compound & case & method & remark & result \\
\hline
HfCl4 adsorbed on GaN(0001), with three F for every four top Ga atoms & coverage 0.95 per nm², intact & r2SCAN+rVV10 & not checked against measurements; the slab has an unscreened polarization field; a bond of the surface opens & adsorption energy (negative if bound) -3.06 eV \\
wurtzite AlN with 33.3% Sc on the cation sublattice & film orientation (0001), -1% biaxial strain, Al32Sc16N48 simulation cell, one quasi-random structure & r2SCAN+rVV10 & - & volume per cation site 22.83 Å³; c/a ratio 1.566; mean internal parameter u 0.3893; mean in-plane stress (positive if tensile) -3.1 GPa \\
reaction TiCp2* + H* → Ti(Cp)* + CpH* on Al-terminated Al3Ti(110) & - & harmonic transition-state theory on optB88-vdW//rev-vdW-DF2 & the same calculation in rev-vdW-DF2 missed its lab check on barriers; a lower path, on which other bonds change too, may exist; the barrier may be far too high, as the path may not begin at the reactant's lowest pose; the path may not begin at the reactant's pose; DFT didn't follow the whole path & log10 of the backward rate constant in s⁻¹ (300 °C, per site at unit coverages) 3.5 \\
Pb_Se defect in a free-standing 2H-WSe2 monolayer & - & r2SCAN+rVV10 & such values missed their lab check & transition level above valence band (+1/0) 0.14 eV; transition level below conduction band (+1/0) 1.56 eV; transition level relative to the vacuum level (+1/0) -5.21 eV; transition level above valence band (0/-1) 1.21 eV; transition level below conduction band (0/-1) 0.49 eV; transition level relative to the vacuum level (0/-1) -4.13 eV \\